compound	case	method	remark	result
gaseous GaBrI	name: bromoiodogallium	binary-encounter-Bethe (BEB) theory on G0W0 levels//ωB97X-D3(BJ)	not checked against measurements	total electron impact ionisation cross-section at 10 eV 0.164 Å²; total electron impact ionisation cross-section at 12 eV 1.35 Å²; total electron impact ionisation cross-section at 15 eV 3.87 Å²; total electron impact ionisation cross-section at 20 eV 7.20 Å²; total electron impact ionisation cross-section at 30 eV 10.8 Å²; total electron impact ionisation cross-section at 50 eV 13.0 Å²
gaseous InMe2(OCH2CF3)	name: dimethyl(2,2,2-trifluoroethoxo)indium	binary-encounter-Bethe (BEB) theory on G0W0 levels//ωB97X-D3(BJ)	not checked against measurements	total electron impact ionisation cross-section at 10 eV 0.0250 Å²; total electron impact ionisation cross-section at 12 eV 0.574 Å²; total electron impact ionisation cross-section at 15 eV 1.83 Å²; total electron impact ionisation cross-section at 20 eV 5.39 Å²; total electron impact ionisation cross-section at 30 eV 11.4 Å²; total electron impact ionisation cross-section at 50 eV 17.4 Å²
gaseous IrCl(CO)	name: carbonylchloroiridium	binary-encounter-Bethe (BEB) theory on G0W0 levels//ωB97X-D3(BJ)	not checked against measurements	total electron impact ionisation cross-section at 10 eV 0.0268 Å²; total electron impact ionisation cross-section at 12 eV 0.661 Å²; total electron impact ionisation cross-section at 15 eV 2.47 Å²; total electron impact ionisation cross-section at 20 eV 5.25 Å²; total electron impact ionisation cross-section at 30 eV 9.13 Å²; total electron impact ionisation cross-section at 50 eV 12.2 Å²
gaseous MnO	name: manganese monoxide	binary-encounter-Bethe (BEB) theory on Hartree-Fock orbitals with an ωB97M-V threshold	not checked against measurements; its ionization threshold is unsure	total electron impact ionisation cross-section at 10 eV 0.327 Å²; total electron impact ionisation cross-section at 12 eV 0.807 Å²; total electron impact ionisation cross-section at 15 eV 1.46 Å²; total electron impact ionisation cross-section at 20 eV 2.47 Å²; total electron impact ionisation cross-section at 30 eV 3.80 Å²; total electron impact ionisation cross-section at 50 eV 4.86 Å²
gaseous Y(tBu)Cl2	name: (tert-butyl)dichloroyttrium	binary-encounter-Bethe (BEB) theory on G0W0 levels//ωB97X-D3(BJ)	not checked against measurements	total electron impact ionisation cross-section at 10 eV 0.378 Å²; total electron impact ionisation cross-section at 12 eV 1.09 Å²; total electron impact ionisation cross-section at 15 eV 4.20 Å²; total electron impact ionisation cross-section at 20 eV 9.74 Å²; total electron impact ionisation cross-section at 30 eV 17.1 Å²; total electron impact ionisation cross-section at 50 eV 22.7 Å²
gaseous SeHCl	name: chlorohydridoselenium	binary-encounter-Bethe (BEB) theory on G0W0 levels//ωB97X-D3(BJ)	not checked against measurements	total electron impact ionisation cross-section at 10 eV 0.0950 Å²; total electron impact ionisation cross-section at 12 eV 0.519 Å²; total electron impact ionisation cross-section at 15 eV 1.66 Å²; total electron impact ionisation cross-section at 20 eV 3.77 Å²; total electron impact ionisation cross-section at 30 eV 6.36 Å²; total electron impact ionisation cross-section at 50 eV 8.12 Å²
gaseous Zr(NHtBu)(OMe)3	name: (tert-butylamido)trimethoxozirconium	binary-encounter-Bethe (BEB) theory on Hartree-Fock orbitals with an ωB97M-V threshold	not checked against measurements	total electron impact ionisation cross-section at 10 eV 0.369 Å²; total electron impact ionisation cross-section at 12 eV 0.839 Å²; total electron impact ionisation cross-section at 15 eV 3.11 Å²; total electron impact ionisation cross-section at 20 eV 8.99 Å²; total electron impact ionisation cross-section at 30 eV 18.4 Å²; total electron impact ionisation cross-section at 50 eV 26.9 Å²
gaseous P(SH)3	name: tris(sulfanyl)phosphine	binary-encounter-Bethe (BEB) theory on G0W0 levels//ωB97X-D3(BJ)	not checked against measurements	total electron impact ionisation cross-section at 10 eV 0.252 Å²; total electron impact ionisation cross-section at 12 eV 1.51 Å²; total electron impact ionisation cross-section at 15 eV 4.00 Å²; total electron impact ionisation cross-section at 20 eV 8.18 Å²; total electron impact ionisation cross-section at 30 eV 13.3 Å²; total electron impact ionisation cross-section at 50 eV 16.6 Å²
gaseous TiCl2(NMe2)	name: dichloro(dimethylamido)titanium	binary-encounter-Bethe (BEB) theory on G0W0 levels//ωB97X-D3(BJ)	not checked against measurements	total electron impact ionisation cross-section at 10 eV 0.137 Å²; total electron impact ionisation cross-section at 12 eV 0.620 Å²; total electron impact ionisation cross-section at 15 eV 2.97 Å²; total electron impact ionisation cross-section at 20 eV 7.30 Å²; total electron impact ionisation cross-section at 30 eV 13.2 Å²; total electron impact ionisation cross-section at 50 eV 17.9 Å²
gaseous Se(OMe)	name: methoxoselenium	binary-encounter-Bethe (BEB) theory on G0W0 levels//ωB97X-D3(BJ)	not checked against measurements	total electron impact ionisation cross-section at 10 eV 0.222 Å²; total electron impact ionisation cross-section at 12 eV 0.804 Å²; total electron impact ionisation cross-section at 15 eV 1.86 Å²; total electron impact ionisation cross-section at 20 eV 3.75 Å²; total electron impact ionisation cross-section at 30 eV 6.47 Å²; total electron impact ionisation cross-section at 50 eV 8.61 Å²
gaseous IrMeCl2	name: dichloro(methyl)iridium	binary-encounter-Bethe (BEB) theory on G0W0 levels//ωB97X-D3(BJ)	not checked against measurements	total electron impact ionisation cross-section at 10 eV 0.0937 Å²; total electron impact ionisation cross-section at 12 eV 0.747 Å²; total electron impact ionisation cross-section at 15 eV 2.87 Å²; total electron impact ionisation cross-section at 20 eV 6.88 Å²; total electron impact ionisation cross-section at 30 eV 12.0 Å²; total electron impact ionisation cross-section at 50 eV 15.9 Å²
gaseous SnCl2(OiPr)	name: dichloro(isopropoxo)tin	binary-encounter-Bethe (BEB) theory on G0W0 levels//ωB97X-D3(BJ)	not checked against measurements	total electron impact ionisation cross-section at 10 eV 0.0558 Å²; total electron impact ionisation cross-section at 12 eV 0.447 Å²; total electron impact ionisation cross-section at 15 eV 2.85 Å²; total electron impact ionisation cross-section at 20 eV 7.79 Å²; total electron impact ionisation cross-section at 30 eV 14.6 Å²; total electron impact ionisation cross-section at 50 eV 20.0 Å²
gaseous Zr(iPr)Cl3	name: trichloro(isopropyl)zirconium	binary-encounter-Bethe (BEB) theory on G0W0 levels//ωB97X-D3(BJ)	not checked against measurements	total electron impact ionisation cross-section at 10 eV 0.0649 Å²; total electron impact ionisation cross-section at 12 eV 0.373 Å²; total electron impact ionisation cross-section at 15 eV 3.23 Å²; total electron impact ionisation cross-section at 20 eV 8.96 Å²; total electron impact ionisation cross-section at 30 eV 16.6 Å²; total electron impact ionisation cross-section at 50 eV 22.4 Å²
gaseous RuCl2(CO)4	name: tetracarbonyldichlororuthenium	binary-encounter-Bethe (BEB) theory on G0W0 levels//ωB97X-D3(BJ)	not checked against measurements	total electron impact ionisation cross-section at 10 eV 0.0452 Å²; total electron impact ionisation cross-section at 12 eV 1.17 Å²; total electron impact ionisation cross-section at 15 eV 3.83 Å²; total electron impact ionisation cross-section at 20 eV 8.22 Å²; total electron impact ionisation cross-section at 30 eV 15.7 Å²; total electron impact ionisation cross-section at 50 eV 22.2 Å²
gaseous FeI2(CO)	name: carbonyldiiodoiron	binary-encounter-Bethe (BEB) theory on Hartree-Fock orbitals with an ωB97M-V threshold	not checked against measurements; its ionization threshold is unsure	total electron impact ionisation cross-section at 10 eV 0.0352 Å²
gaseous HfCl3(StBu)	name: (tert-butanethiolato)trichlorohafnium	binary-encounter-Bethe (BEB) theory on G0W0 levels//ωB97X-D3(BJ)	not checked against measurements	total electron impact ionisation cross-section at 10 eV 0.0770 Å²; total electron impact ionisation cross-section at 12 eV 0.728 Å²; total electron impact ionisation cross-section at 15 eV 4.31 Å²; total electron impact ionisation cross-section at 20 eV 11.5 Å²; total electron impact ionisation cross-section at 30 eV 21.1 Å²; total electron impact ionisation cross-section at 50 eV 28.3 Å²
gaseous SiH2I	name: iodosilyl radical	binary-encounter-Bethe (BEB) theory on G0W0 levels//ωB97X-D3(BJ)	not checked against measurements	total electron impact ionisation cross-section at 10 eV 0.198 Å²; total electron impact ionisation cross-section at 12 eV 1.12 Å²; total electron impact ionisation cross-section at 15 eV 3.01 Å²; total electron impact ionisation cross-section at 20 eV 5.63 Å²; total electron impact ionisation cross-section at 30 eV 8.65 Å²; total electron impact ionisation cross-section at 50 eV 10.1 Å²
gaseous Si(SH)3	name: tris(sulfanyl)silicon	binary-encounter-Bethe (BEB) theory on G0W0 levels//ωB97X-D3(BJ)	not checked against measurements	total electron impact ionisation cross-section at 10 eV 0.308 Å²; total electron impact ionisation cross-section at 12 eV 1.43 Å²; total electron impact ionisation cross-section at 15 eV 3.97 Å²; total electron impact ionisation cross-section at 20 eV 8.12 Å²; total electron impact ionisation cross-section at 30 eV 13.2 Å²; total electron impact ionisation cross-section at 50 eV 16.3 Å²
gaseous S(OiPr)2	name: diisopropoxosulfur	binary-encounter-Bethe (BEB) theory on Hartree-Fock orbitals with an ωB97M-V threshold	not checked against measurements	total electron impact ionisation cross-section at 10 eV 0.345 Å²; total electron impact ionisation cross-section at 12 eV 0.750 Å²; total electron impact ionisation cross-section at 15 eV 2.10 Å²; total electron impact ionisation cross-section at 20 eV 6.45 Å²; total electron impact ionisation cross-section at 30 eV 13.5 Å²; total electron impact ionisation cross-section at 50 eV 19.8 Å²
gaseous ScCl2(NMe2)	name: dichloro(dimethylamido)scandium	binary-encounter-Bethe (BEB) theory on Hartree-Fock orbitals with an ωB97M-V threshold	not checked against measurements	total electron impact ionisation cross-section at 10 eV 0.174 Å²; total electron impact ionisation cross-section at 12 eV 0.486 Å²; total electron impact ionisation cross-section at 15 eV 2.31 Å²; total electron impact ionisation cross-section at 20 eV 6.26 Å²; total electron impact ionisation cross-section at 30 eV 11.6 Å²; total electron impact ionisation cross-section at 50 eV 16.0 Å²
gaseous Pd(acac)2	name: bis(acetylacetonato)palladium	binary-encounter-Bethe (BEB) theory on G0W0 levels//ωB97X-D3(BJ)	not checked against measurements	total electron impact ionisation cross-section at 10 eV 0.704 Å²; total electron impact ionisation cross-section at 12 eV 2.35 Å²; total electron impact ionisation cross-section at 15 eV 5.83 Å²; total electron impact ionisation cross-section at 20 eV 13.9 Å²; total electron impact ionisation cross-section at 30 eV 25.7 Å²; total electron impact ionisation cross-section at 50 eV 36.0 Å²
gaseous AlH	name: aluminium monohydride	binary-encounter-Bethe (BEB) theory on G0W0 levels//ωB97X-D3(BJ)	not checked against measurements	total electron impact ionisation cross-section at 10 eV 0.653 Å²; total electron impact ionisation cross-section at 12 eV 1.35 Å²; total electron impact ionisation cross-section at 15 eV 2.35 Å²; total electron impact ionisation cross-section at 20 eV 3.61 Å²; total electron impact ionisation cross-section at 30 eV 4.68 Å²; total electron impact ionisation cross-section at 50 eV 4.89 Å²
gaseous Hf(CF3)(NMe2)3	name: tris(dimethylamido)(trifluoromethyl)hafnium	binary-encounter-Bethe (BEB) theory on Hartree-Fock orbitals with an ωB97M-V threshold	not checked against measurements	total electron impact ionisation cross-section at 10 eV 0.608 Å²; total electron impact ionisation cross-section at 12 eV 1.58 Å²; total electron impact ionisation cross-section at 15 eV 3.55 Å²; total electron impact ionisation cross-section at 20 eV 9.02 Å²; total electron impact ionisation cross-section at 30 eV 18.7 Å²; total electron impact ionisation cross-section at 50 eV 27.6 Å²
gaseous Ru(C2H4)(CO)2	name: dicarbonyl(ethylene)ruthenium	binary-encounter-Bethe (BEB) theory on G0W0 levels//ωB97X-D3(BJ)	not checked against measurements	total electron impact ionisation cross-section at 10 eV 0.689 Å²; total electron impact ionisation cross-section at 12 eV 1.81 Å²; total electron impact ionisation cross-section at 15 eV 3.57 Å²; total electron impact ionisation cross-section at 20 eV 7.33 Å²; total electron impact ionisation cross-section at 30 eV 12.9 Å²; total electron impact ionisation cross-section at 50 eV 17.4 Å²
gaseous AlCl(OtBu)	name: (tert-butoxo)chloroaluminium	binary-encounter-Bethe (BEB) theory on G0W0 levels//ωB97X-D3(BJ)	not checked against measurements	total electron impact ionisation cross-section at 10 eV 0.184 Å²; total electron impact ionisation cross-section at 12 eV 0.673 Å²; total electron impact ionisation cross-section at 15 eV 2.77 Å²; total electron impact ionisation cross-section at 20 eV 7.36 Å²; total electron impact ionisation cross-section at 30 eV 13.7 Å²; total electron impact ionisation cross-section at 50 eV 18.7 Å²
gaseous MoO2Cl(NMe2)	name: chloro(dimethylamido)dioxomolybdenum	binary-encounter-Bethe (BEB) theory on G0W0 levels//ωB97X-D3(BJ)	not checked against measurements	total electron impact ionisation cross-section at 10 eV 0.00756 Å²; total electron impact ionisation cross-section at 12 eV 0.341 Å²; total electron impact ionisation cross-section at 15 eV 2.02 Å²; total electron impact ionisation cross-section at 20 eV 6.03 Å²; total electron impact ionisation cross-section at 30 eV 12.0 Å²; total electron impact ionisation cross-section at 50 eV 17.2 Å²
gaseous SbHMe	name: hydrido(methyl)antimony	binary-encounter-Bethe (BEB) theory on G0W0 levels//ωB97X-D3(BJ)	not checked against measurements	total electron impact ionisation cross-section at 10 eV 0.396 Å²; total electron impact ionisation cross-section at 12 eV 1.21 Å²; total electron impact ionisation cross-section at 15 eV 2.57 Å²; total electron impact ionisation cross-section at 20 eV 4.77 Å²; total electron impact ionisation cross-section at 30 eV 7.41 Å²; total electron impact ionisation cross-section at 50 eV 8.88 Å²
gaseous NbCl2	name: niobium dichloride	binary-encounter-Bethe (BEB) theory on G0W0 levels//ωB97X-D3(BJ)	not checked against measurements	total electron impact ionisation cross-section at 10 eV 0.331 Å²; total electron impact ionisation cross-section at 12 eV 0.831 Å²; total electron impact ionisation cross-section at 15 eV 2.84 Å²; total electron impact ionisation cross-section at 20 eV 5.94 Å²; total electron impact ionisation cross-section at 30 eV 9.57 Å²; total electron impact ionisation cross-section at 50 eV 12.1 Å²
gaseous GaI2	name: gallium diiodide	binary-encounter-Bethe (BEB) theory on G0W0 levels//ωB97X-D3(BJ)	not checked against measurements	total electron impact ionisation cross-section at 10 eV 0.266 Å²; total electron impact ionisation cross-section at 12 eV 2.02 Å²; total electron impact ionisation cross-section at 15 eV 4.91 Å²; total electron impact ionisation cross-section at 20 eV 8.54 Å²; total electron impact ionisation cross-section at 30 eV 12.5 Å²; total electron impact ionisation cross-section at 50 eV 14.5 Å²
gaseous SnMe3(acac)	name: (acetylacetonato)trimethyltin	binary-encounter-Bethe (BEB) theory on G0W0 levels//ωB97X-D3(BJ)	not checked against measurements	total electron impact ionisation cross-section at 10 eV 0.347 Å²; total electron impact ionisation cross-section at 12 eV 1.46 Å²; total electron impact ionisation cross-section at 15 eV 4.24 Å²; total electron impact ionisation cross-section at 20 eV 11.0 Å²; total electron impact ionisation cross-section at 30 eV 20.7 Å²; total electron impact ionisation cross-section at 50 eV 28.4 Å²
gaseous AlH(NH2)2	name: diamidohydridoaluminium	binary-encounter-Bethe (BEB) theory on G0W0 levels//ωB97X-D3(BJ)	not checked against measurements	total electron impact ionisation cross-section at 10 eV 0.0463 Å²; total electron impact ionisation cross-section at 12 eV 0.525 Å²; total electron impact ionisation cross-section at 15 eV 1.65 Å²; total electron impact ionisation cross-section at 20 eV 3.75 Å²; total electron impact ionisation cross-section at 30 eV 6.56 Å²; total electron impact ionisation cross-section at 50 eV 8.71 Å²
gaseous Fe(NO)2	name: dinitrosyliron	binary-encounter-Bethe (BEB) theory on G0W0 levels//ωB97X-D3(BJ)	not checked against measurements; spin-contaminated	total electron impact ionisation cross-section at 10 eV 0.218 Å²; total electron impact ionisation cross-section at 12 eV 0.696 Å²; total electron impact ionisation cross-section at 15 eV 1.52 Å²; total electron impact ionisation cross-section at 20 eV 3.27 Å²; total electron impact ionisation cross-section at 30 eV 6.19 Å²; total electron impact ionisation cross-section at 50 eV 9.03 Å²